Simulation summary

According to optPBE-vdW, a sheet of TaSnSSe3 in Pm (4 layers) has a cleavage energy of 0.33 J/m2.

According to rev-vdW-DF2, Hf2ReS3Se2Te in Cm, monoclinic has a volume of 22.5 Å³/atom.

At the HSE06+D3(BJ) level, a free-standing 2D crystal of Te2As2S in P-1, triclinic (2 layers) shows a calculated smallest direct gap of 0.711 eV.

At the HISS level, the (101) face of Ta2Ge in I4/mcm, tetragonal (10.0 Å film) shows a calculated band gap of 0.00 eV. In the lab, bulk Ta2Ge (phase not stated) shows a band gap of 0 eV (a metal, no gap).

At the HSE level, the (100) face of Nb5W2 in I4/mmm, tetragonal (4.8 Å film) shows a density of states within about 0.2 eV of the Fermi level of 0.595 states/eV per atom.

At the GGA-PBEsol level, Zn3Si2GeP6 in C2, monoclinic (remark: doubtful) shows a static dielectric constant of 13.3.

According to TM, NbSn2S4Se2 in C2/m, monoclinic (remark: doubtful: it includes the strain energy of another functional's geometry) has a formation energy of -0.63 eV/atom.

According to r²SCAN+SOC, a Ge_In center in Y6PtIn2 in P-62m, hexagonal (1 in 6) has a substitution energy of -0.56 eV.

According to r²SCAN, a neutral C_i center in Mg3RhAg in Cmcm, orthorhombic (30-atom cell) has a largest shift of a host atom of 0.326 Å.

At the r²SCAN level, Ca2LaCu4Ga2 in C2/m, monoclinic shows a formation energy of -0.32 eV/atom.

At the LDA level, a neutral Vac_Y center in Y3AgAl3Ge2 in P31m, trigonal (27-atom cell, from the pure elements) (remark: doubtful: it includes the strain energy of another functional's geometry) shows a formation energy of 2.99 eV.

At the r²SCAN-L level, In4Al2N5As in Cm, monoclinic shows a density of states within about 0.4 eV of the Fermi level of 0.070 states/eV per atom.

At the r²SCAN50 level, Tl2ZnSnSe4 in I-42m shows a calculated widest gap near the Fermi level of 3.083 eV and a calculated gap between filled and empty levels of 3.083 eV.

At the HSE level, a (100) film of VZnGa2 (about 9 Å thick, with Ti for the outermost V) shows a calculated band gap of 0.00 eV.

At the r²SCAN level, an Al_Ga center (9-fold site) in CaNiGa6 in P4/mmm, tetragonal (1 in 24) shows a lattice constant a of 4.182 Å, a lattice constant c of 8.066 Å, a mean distance from the doped site to its 9 nearest neighbours of 2.715 Å and a change in volume per atom of -0.065 %.

At the r²SCAN level, a neutral O_i center in Au3Ag3Al2 in P-62m, hexagonal (24-atom cell) shows a density of states within about 0.4 eV of the Fermi level of 0.189 states/eV per atom.